{"formula": "ordered Hf0.6Ti0.4Se1.8Te0.2", "sg": "P3m1", "case": "neutral V_Hf defect (site 1 of 3), relative to the pure elements, supercell of 45 atoms", "xc": "mBEEF", "remark": "doubtful: it includes the strain energy of another functional's geometry", "formation energy [eV]": 7.65}
{"formula": "(001) ScFe4Si2 surface", "sg": "P42/mnm", "case": "d_slab = 7.4 Å", "xc": "DFT-HSE06", "remark": "doubtful", "work function [eV]": 4.43}
{"formula": "BaSc4Al5", "sg": "P4/mmm", "case": "Ga_Al defect (site 3 of 3), site fraction 1/20", "xc": "DFT-PBEsol", "density of states within about 0.4 eV of the Fermi level [states/eV per atom]": 0.607}
{"formula": "NiCu2Al2", "sg": "Cm", "case": "(010) surface, 5.3 Å film", "xc": "HISS", "remark": "doubtful: it includes the strain energy of another functional's geometry", "surface energy [J/m²]": 1.78}
{"formula": "Pb2TiNbO6", "sg": "P4/mmm", "case": "Bi_Pb defect, site fraction 1/8", "xc": "PET-OMat-S (machine-learned potential)", "substitution energy [eV]": 1.54}
{"formula": "TiNb5Al2C4", "sg": "P3m1", "xc": "SOGGA", "density of states within about 0.4 eV of the Fermi level [states/eV per atom]": 0.322}
{"formula": "(11-20) SrMgAgZn surface", "sg": "R3m", "case": "d_slab = 4.7 Å", "xc": "WC", "density of states within about 0.2 eV of the Fermi level [states/eV per atom]": 0.598}
{"formula": "Sc2Pt2Ga", "sg": "Immm", "case": "Si substituting for Ga, 1 in 6", "xc": "DFT-PBEsol", "substitution energy [eV]": -0.11}